Calculated properties

formula  symmetry  method  remark  result
Rb2Te(111)/Th3N4(0001) heterostructure  -  r2SCAN+rVV10 with HSE06 band edges  -  barrier height for holes going from the film to the substrate -0.206 eV; barrier height for electrons going from the substrate to the film 0.0797 eV
α-W(110) on a HfSiO4(101) substrate  -  r2SCAN+rVV10  this method failed a lab check: work of separation  work of separation 2.15 J m⁻²
P42/mnm TiO2(110) on Pm-3m BaSnO3(110), fit 2  -  r2SCAN+rVV10  -  work of separation 1.05 J m⁻²; minimum distance across the interface d_min 1.80 Å; dipole potential step across the interface 1.40 eV
TiSi2 on AlP(001)  -  r2SCAN with HSE06 band edges  this method failed a lab check: a barrier's change between two contacts on one III–V crystal; this method failed a lab check: a barrier's change between two nitrides or other such compounds on Si or Ge  E_c − E_F at the interface 0.628 eV; E_F − E_v at the interface 1.63 eV
HfS2(0001) on a cubic HfO2(111) substrate  -  r2SCAN+rVV10  -  work of separation 0.443 J m⁻²; minimum distance across the interface d_min 3.27 Å; dipole potential step across the interface -0.590 eV
Pt3Si(10-1) on a cubic ZnS(110) substrate  -  r2SCAN+rVV10  -  minimum distance across the interface d_min 2.16 Å; dipole potential step across the interface -0.169 eV
ZnTe(110)/ScPdSb(100) heterostructure, coincidence cell 3  -  r2SCAN+rVV10 with HSE06 band edges  -  barrier height for holes going from the film to the substrate -1.05 eV; barrier height for electrons going from the substrate to the film 0.588 eV
1L-SiH/1L-PbI2  -  HSE06 with r2SCAN's spin-orbit shift  -  calculated E_g(bottom layer) 2.54 eV; calculated E_g(top layer) 2.91 eV
Cu(111) on Ba3As2O8(0001)  -  r2SCAN+rVV10 with HSE06 band edges  this method failed a lab check: a barrier's change between two metals on one substrate  E_c − E_F at the interface 3.51 eV; E_F − E_v at the interface 2.76 eV
hexagonal PrHS  P63/mmc  DFT (r2SCAN)  4f levels left out  calculated band gap E_g 2.51 eV
TaC(100) on a Ta2Se3(10-1) substrate  -  r2SCAN+rVV10  -  work of separation 0.929 J m⁻²; minimum distance across the interface d_min 2.71 Å; ΔΦ (film relative to the substrate) -0.880 eV
HoRh(110) on a CdF2(111) substrate  -  r2SCAN+rVV10  -  minimum distance across the interface d_min 2.20 Å; dipole potential step across the interface -0.548 eV